DFT results

| Formula | Space group | System | Functional | Remark | Result |
|---|---|---|---|---|---|
| cubic RuAl | Pm-3m, no. 221 | Mo diffusing by the vacancy mechanism, starting from an Mo_Ru–V_Ru pair, whose minimum-energy arrangement puts Mo on the Al sublattice | DFT (r2SCAN) | not checked against measurements; an upper bound; activation energies built on it missed their lab check | activation energy for migration in three dimensions 2.65 eV; highest transition-state energy among the impurity hops, referenced to the ground-state impurity–vacancy complex 2.00 eV |
| tetragonal Ti2CN | I41/amd, no. 141 | Bi diffusing by the vacancy mechanism, alloy with ordered site occupancy, diffusing atom at a Ti lattice site, forming a pair with a missing Ti atom | optB86b-vdW on r2SCAN geometries | not checked against measurements; activation energies built on it missed their lab check | activation energy for migration in three dimensions 4.23 eV |
| diffusion of the pair of substitutional S and a vacancy on Ti sites along the (011) twin boundary in C54 TiSi2 | - | with a the shortest axis and c the longest | DFT (r2SCAN) | not checked against measurements; a path might leave an antisite behind | diffusion barrier along [100] 3.76 eV; diffusion barrier along [01-1] 2.84 eV |
| θ-Al2O3 | C2/m | Si migration by the interstitial mechanism, path: the lowest for long-range travel along one line, charge 0 | hybrid DFT (HSE06) | not checked against measurements | migration barrier 0.32 eV; migration volume (positive if pressure raises the barrier) -0.9 Å³; biaxial strain sensitivity of the activation energy for migration, (001) plane, tension positive 43 meV/%; strain coefficient of the migration energy under uniaxial tension along [100] -7 meV/% |
| trigonal Ta2N | P-31m, no. 162 | Ir diffusing interstitially | RPBE on r2SCAN geometries | not checked against measurements; a lower, disordered structure isn't counted | activation energy for migration within the (001) plane 1.10 eV; activation energy for migration in three dimensions 1.73 eV; dissolution energy of Ir at the rate-limiting saddle point (reference: bulk iridium) 7.37 eV |
| hexagonal TiB2 | P6/mmm, no. 191 | Rh diffusing by the vacancy mechanism, on the Ti sublattice, in a pair with one Ti vacancy | RPBE on r2SCAN geometries | not checked against measurements; activation energies built on it missed their lab check | activation energy for migration within the (001) plane 5.20 eV; upper bound on the 3D migration barrier 8.44 eV; highest transition-state energy among the impurity hops, referenced to the ground-state impurity–vacancy complex 3.55 eV |
| orthorhombic Mo2C | Pbcn, no. 60 | Ti diffusing interstitially, b > c > a | optB86b-vdW on r2SCAN geometries | not checked against measurements | diffusion barrier along [001] 1.00 eV; activation energy for migration in three dimensions 1.22 eV; dissolution energy of Ti at the rate-limiting saddle point (reference: bulk titanium) 4.94 eV |
| substitutional Co–V_Ni pair diffusion along the Σ3 (111)[1-10] symmetric tilt grain boundary in CsCl-type NiAl | - | - | RPBE | not checked against measurements; a lower path may exist | diffusion barrier along [1-10] 2.53 eV; diffusion barrier along [11-2] 2.53 eV; minimum migration barrier over directions, relative to the bulk value -0.29 eV; migration barrier in the easiest direction minus the bulk's, plus the segregation energy -0.46 eV |
| IrO2 | P42/mnm | Cr migration by the interstitial mechanism | RPBE on r2SCAN geometries | not checked against measurements | diffusion barrier along [001] 0.39 eV; activation energy for migration in three dimensions 1.76 eV; dissolution energy of Cr at the rate-limiting saddle point (reference: bulk chromium) 1.41 eV |
| IrAl | Pm-3m | Y migration by the vacancy mechanism, on Al's site, paired with a vacancy of Al | PBEsol on r2SCAN geometries | not checked against measurements; activation energies built on it missed their lab check | activation energy for migration in three dimensions 2.24 eV; highest transition-state energy among the impurity hops, referenced to the ground-state impurity–vacancy complex 2.24 eV |
| diffusion of the pair of substitutional B and a vacancy on Si sites along the (103)[010] symmetric tilt grain boundary in C11b MoSi2 | - | - | DFT (r2SCAN) | not checked against measurements | diffusion barrier along [010] 1.27 eV; diffusion barrier along [-301] 2.44 eV; minimum migration barrier over directions, relative to the bulk value 0.66 eV; migration barrier in the easiest direction minus the bulk's, plus the segregation energy -1.61 eV |
| diffusion of the Ni self-interstitial in bulk Pnma NiSi | - | - | DFT (r2SCAN) | this method missed its lab check; a path might leave an antisite behind | migration energy 2.06 eV |